DFT results

rhombohedral NbMn₂CuO₆ [R3, No. 146] by r²SCAN (remark: doubtful: two programs disagree under PBEsol) => hole mass (harmonic mean over directions) 3.273 m_e
monoclinic Zn₂Si₂P₃Bi [C2, No. 5] by PBEsol => hole mass (harmonic mean over directions) 0.207 m_e
monoclinic Al₃In₂N₅ [C2/m, No. 12], biaxially strained by -1% in the (001) plane by TM => hole mass (harmonic mean over directions) 0.597 m_e
triclinic C₆Al₂Cl₁₀N₂S₄ [P-1, No. 2], at 2 GPa by GLLB-SC (remark: doubtful) => hole mass (harmonic mean over directions) 4.717 m_e
rhombohedral Ga₂ScBN₄ [R3m, No. 160] by mTASK => hole mass (harmonic mean over directions) 0.574 m_e
monoclinic GaAlTe₂ [Cm, No. 8] by rVV10 => hole mass (harmonic mean over directions) 0.169 m_e, shear modulus (Hill average) 14.74 GPa, Young's modulus (Hill average) 37.19 GPa, Poisson's ratio (Hill average) 0.261
Mg3STe2 [P3m1] by GAM => hole mass (harmonic mean over directions) 0.558 m_e, shear modulus (Hill average) 14.97 GPa, Young's modulus (Hill average) 39.40 GPa, elastic constant C11 56.05 GPa, elastic constant C12 26.54 GPa
La3YSc2O9 [P3m1] by PBEsol (remark: doubtful) => hole mass (harmonic mean over directions) 6.216 m_e
tetragonal NaClF [I4/mmm, No. 139], biaxially strained by +0.8% in the (110) plane by mBEEF => hole mass (harmonic mean over directions) 1.918 m_e
As2O3 [R3m], -3% uniaxial strain along [1-100] by SCAN+rVV10 => hole mass (harmonic mean over directions) 1.028 m_e, energy relative to the unstrained cell 6.614 meV/atom, uniaxial stress, positive in tension -3.833 GPa
LaYAl2O6 [Imm2], at 9 GPa by r²SCAN (remark: doubtful) => hole mass (harmonic mean over directions) 1.053 m_e
triclinic C₃₄H₄₄ [P-1, No. 2] by r²SCAN+rVV10 (remark: doubtful: the cell isn't fully relaxed) => hole mass (harmonic mean over directions) 6.880 m_e